With r²SCAN+rVV10 on rescaled rev-vdW-DF2 geometries, we obtain for substitutional Mo at the W site 1.2 Å below the Si-terminated (112) surface of tetragonal WSi2 (remark: the same calculation in rev-vdW-DF2 missed its lab check on pure metals) an E_sub (Mo replacing W, solid Mo and W as references) of -0.54 eV and a solute segregation energy (zero at the corresponding site 5.1 Å deep, negative where this site is more stable) of -0.01 eV.
With r²SCAN+rVV10 on rescaled rev-vdW-DF2 geometries, we obtain for the Cu_Ni defect at a site 2.0 Å under the (111) surface of ferromagnetically ordered Ni (remark: the same calculation in rev-vdW-DF2 missed its lab check on pure metals) a reaction energy for substituting Cu for Ni, consuming solid Cu and forming ferromagnetic solid Ni of 0.14 eV and a solute segregation energy (zero at the corresponding site 4.0 Å deep, negative where this site is more stable) of -0.10 eV.
Calculations on substitutional Ga (Si site, 4.2 Å deep) in Si-terminated RhSi(011) (MnP prototype) (axes b < a < c) with rev-vdW-DF2 (remark: this method missed its lab check on pure metals) yield a formation energy of substitutional Ga at the Si site relative to GaH3(g) − 3/2 H2(g) and Si(s) of -0.78 eV.
With r²SCAN+rVV10 on rescaled rev-vdW-DF2 geometries, we obtain for Sb substituting for one Rh atom at a depth of 1.8 Å in Rh(100) (remark: the same calculation in rev-vdW-DF2 missed its lab check on pure metals) a formation energy of substitutional Sb at the Rh site relative to SbH3(g) − 3/2 H2(g) and Rh(s) of -1.96 eV and a solute segregation energy (zero at the corresponding site 3.7 Å deep, negative where this site is more stable) of -0.18 eV.
Calculations on a substitutional tantalum impurity on a host site 2.3 Å below the stepped (321) face of molybdenum with rev-vdW-DF2 (remark: this method missed its lab check on pure metals) yield an E_sub (Ta replacing Mo, solid Ta and Mo as references) of -0.51 eV and a solute segregation energy (zero at the corresponding site 4.0 Å deep, negative where this site is more stable) of -0.02 eV.
Calculations on B substituting for one Ti atom 4.6 Å beneath the Si/Ti-terminated (131) surface of C54 TiSi2 (axes a < b < c, B relaxes off the site) with r²SCAN+rVV10 on rescaled rev-vdW-DF2 geometries (remark: the same calculation in rev-vdW-DF2 missed its lab check on pure metals; metastable, as the impurity lies lower away from the site) yield a formation energy of substitutional B at the Ti site relative to BH3(g) − 3/2 H2(g) and Ti(s) of 3.94 eV.
With rev-vdW-DF2, we obtain for Mn substituting for one Al atom at a depth of 2.4 Å in Al(111) (remark: this method missed its lab check on pure metals) a substitution energy E_sub (references: gas-phase Mn atom, bulk solid Al) of -4.09 eV and a solute segregation energy (zero at the corresponding site 4.7 Å deep, negative where this site is more stable) of 0.18 eV.
Calculations on B in place of one N atom 4.3 Å below the TiN(100) surface with RPBE on rescaled rev-vdW-DF2 geometries (remark: the same calculation in rev-vdW-DF2 missed its lab check on pure metals) yield a substitution energy (B taken from gaseous BH3 minus 3/2 H2, N returned to gaseous NH3 minus 3/2 H2) of 0.30 eV.
With r²SCAN+rVV10 on rescaled rev-vdW-DF2 geometries, we obtain for Ti in place of one Cu atom in the top plane of the Cu(110) surface (remark: the same calculation in rev-vdW-DF2 missed its lab check on pure metals) an E_sub (Ti replacing Cu, solid Ti and Cu as references) of 0.58 eV and a solute segregation energy (zero at the corresponding site 3.7 Å deep, negative where this site is more stable) of 0.26 eV.
With rev-vdW-DF2, we obtain for one Br atom filling a single Ta vacancy 4.2 Å beneath the Si-terminated (10-12) facet of TaSi2 (Br relaxes off the site) (remark: this method missed its lab check on pure metals; a host atom moved far off its site) a formation energy of substitutional Br on the Ta site relative to HBr(g) − 1/2 H2(g) and Ta(s) of 5.57 eV.
With BEEF-vdW on rescaled rev-vdW-DF2 geometries, we obtain for the Si-terminated CoSi2(111) surface with one Si atom at 1.5 Å depth replaced by P (remark: the same calculation in rev-vdW-DF2 missed its lab check on pure metals; the thin clean slab is slightly more stable with its upper planes slid) a formation energy of substitutional P at the Si site relative to PH3(g) − 3/2 H2(g) and Si(s) of -0.09 eV and a solute segregation energy (zero at the corresponding site 6.1 Å deep, negative where this site is more stable) of -0.04 eV.
Calculations on Ag in place of one Co atom 0.1 Å below the Co/Si-terminated CoSi(100) surface with rev-vdW-DF2 (remark: this method missed its lab check on pure metals; the clean slab may be magnetic) yield a reaction energy for substituting Ag for Co, consuming solid Ag and forming ferromagnetic solid Co of 0.67 eV.
Calculations on the Si-terminated NbSi2(10-12) surface with one Si atom at 0.4 Å depth replaced by Cu with rev-vdW-DF2 (remark: this method missed its lab check on pure metals) yield an E_sub (Cu replacing Si, solid Cu and Si as references) of 1.30 eV and a solute segregation energy (zero at the corresponding site 4.1 Å deep, negative where this site is more stable) of -0.19 eV.
With BEEF-vdW on rescaled rev-vdW-DF2 geometries, we obtain for Br in place of one Si atom in the top plane of the Ni/Si-terminated NiSi(111) surface (axes b < a < c) (remark: the same calculation in rev-vdW-DF2 missed its lab check on pure metals; metastable, as the impurity lies lower away from the site) a formation energy of substitutional Br on the Si site relative to HBr(g) − 1/2 H2(g) and Si(s) of -0.06 eV and a solute segregation energy (zero at the corresponding site 4.9 Å deep, negative where this site is more stable) of -3.33 eV.
With rev-vdW-DF2, we obtain for Zn in place of one Al atom in the top plane of the Al-terminated RuAl(100) surface (remark: this method missed its lab check on pure metals) an E_sub (Zn replacing Al, solid Zn and Al as references) of 0.69 eV and a solute segregation energy (zero at the corresponding site 5.8 Å deep, negative where this site is more stable) of -1.01 eV.
With RPBE on rescaled rev-vdW-DF2 geometries, we obtain for Zn in place of one Si atom 0.4 Å below the Sc-terminated ScSi(010) surface (axes c < a < b) (remark: the same calculation in rev-vdW-DF2 missed its lab check on pure metals) an E_sub (Zn replacing Si, solid Zn and Si as references) of 0.72 eV.
Calculations on Cl in place of one Ru atom 4.2 Å below the Ru/Si-terminated CsCl-type RuSi(110) surface with RPBE on rescaled rev-vdW-DF2 geometries (remark: the same calculation in rev-vdW-DF2 missed its lab check on pure metals) yield a formation energy of substitutional Cl on the Ru site relative to HCl(g) − 1/2 H2(g) and Ru(s) of 6.68 eV.
With RPBE on rescaled rev-vdW-DF2 geometries, we obtain for one B atom filling a single Ta vacancy 1.3 Å beneath the Al-terminated (110) facet of Al3Ta (B relaxes off the site) (remark: the same calculation in rev-vdW-DF2 missed its lab check on pure metals) a formation energy of substitutional B at the Ta site relative to BH3(g) − 3/2 H2(g) and Ta(s) of 2.33 eV and a solute segregation energy (zero at the corresponding site 4.0 Å deep, negative where this site is more stable) of 0.03 eV.
With r²SCAN+rVV10 on rescaled rev-vdW-DF2 geometries, we obtain for Ta in place of one Al atom 4.1 Å below the Al/Co-terminated CoAl(110) surface (remark: the same calculation in rev-vdW-DF2 missed its lab check on pure metals; the slab may have a lower magnetic state) an E_sub (Ta replacing Al, solid Ta and Al as references) of 0.90 eV.
Calculations on B in place of one Ru atom 4.4 Å below the Ru(10-11) surface with RPBE on rescaled rev-vdW-DF2 geometries (remark: the same calculation in rev-vdW-DF2 missed its lab check on pure metals) yield a formation energy of substitutional B at the Ru site relative to BH3(g) − 3/2 H2(g) and Ru(s) of 1.03 eV.
Calculations on N in place of one Zr atom 4.6 Å below the Si-terminated ZrSi2(021) surface (axes c < a < b, N relaxes off the site) with r²SCAN+rVV10 on rescaled rev-vdW-DF2 geometries (remark: the same calculation in rev-vdW-DF2 missed its lab check on pure metals) yield a formation energy of substitutional N at the Zr site relative to NH3(g) − 3/2 H2(g) and Zr(s) of 4.75 eV.
With rev-vdW-DF2, we obtain for Zn-doped Ir(100) (one substitutional Zn in the topmost layer) (remark: this method missed its lab check on pure metals; the real surface reconstructs, unlike this one) an E_sub (Zn replacing Ir, solid Zn and Ir as references) of -0.92 eV and a solute segregation energy (zero at the corresponding site 3.8 Å deep, negative where this site is more stable) of -0.98 eV.
With RPBE on rescaled rev-vdW-DF2 geometries, we obtain for a single O-for-Si substitution in the terminating Si plane of NiSi2(111) (O relaxes off the site) (remark: the same calculation in rev-vdW-DF2 missed its lab check on pure metals) an O-for-Si substitutional energy with μ(O) = E(H2O, gas) − E(H2, gas) and μ(Si) = E(solid Si) per atom of 1.35 eV and a solute segregation energy (zero at the corresponding site 4.6 Å deep, negative where this site is more stable) of -0.59 eV.
With rev-vdW-DF2, we obtain for a single Al-for-Si substitution in the terminating Si plane of PtSi(011) (axes b < a < c) (remark: this method missed its lab check on pure metals) an E_sub (Al replacing Si, solid Al and Si as references) of -0.50 eV and a solute segregation energy (zero at the corresponding site 5.1 Å deep, negative where this site is more stable) of 0.34 eV.
With r2SCAN meta-GGA, we obtain for Be_Ti substitutional defect in amorphous Ti42C17N41 (mean over sites) (remark: not checked against measurements; a learned potential made the glass) a substitution energy relative to bulk Be and bulk Ti of 2.07 eV.
Calculations on Bi on Ti's site in amorphous Ti42C17N41 (mean over sites) with PBEsol on r²SCAN geometries (remark: not checked against measurements; a learned potential made the glass) yield a substitution energy relative to bulk Bi and bulk Ti of 6.72 eV.
Calculations on Ta on Ru's site in amorphous Ru37Ta37N26 (mean over sites) with PBEsol on r²SCAN geometries (remark: not checked against measurements; a learned potential made the glass; only 2 sites gave a value) yield a substitution energy relative to bulk Ta and bulk Ru of -0.04 eV.
With BEEF-vdW on rescaled rev-vdW-DF2 geometries, we obtain for one P atom filling a single Al vacancy 2.2 Å beneath the Al/Rh-terminated (110) facet of RhAl (remark: the same calculation in rev-vdW-DF2 missed its lab check on pure metals) a formation energy of substitutional P at the Al site relative to PH3(g) − 3/2 H2(g) and Al(s) of 1.46 eV and a solute segregation energy (zero at the corresponding site 4.3 Å deep, negative where this site is more stable) of -0.53 eV.
Calculations on Ru filling a single Ni vacancy 0.7 Å beneath the δ-Ni2Si(100) surface with Ni termination (axes b < a < c) with BEEF-vdW on rescaled rev-vdW-DF2 geometries (remark: the same calculation in rev-vdW-DF2 missed its lab check on pure metals; the clean slab may be magnetic) yield a reaction energy for substituting Ru for Ni, consuming solid Ru and forming ferromagnetic solid Ni of 0.66 eV.
With rev-vdW-DF2, we obtain for F in place of one Si atom 4.4 Å below the Si-terminated tetragonal MoSi2(112) surface (remark: this method missed its lab check on pure metals) a formation energy of substitutional F on the Si site relative to HF(g) − 1/2 H2(g) and Si(s) of 3.34 eV.
Calculations on the Pt_Co defect at a site 4.0 Å under the (0001) surface of ferromagnetically ordered Co with rev-vdW-DF2 (remark: this method missed its lab check on pure metals) yield a reaction energy for substituting Pt for Co, consuming solid Pt and forming ferromagnetic solid Co of -0.08 eV.
Calculations on Ge-doped W(110) (one substitutional Ge in the topmost layer) with r²SCAN+rVV10 on rescaled rev-vdW-DF2 geometries (remark: the same calculation in rev-vdW-DF2 missed its lab check on pure metals) yield an E_sub (Ge replacing W, solid Ge and W as references) of -1.19 eV and a solute segregation energy (zero at the corresponding site 4.4 Å deep, negative where this site is more stable) of -2.36 eV.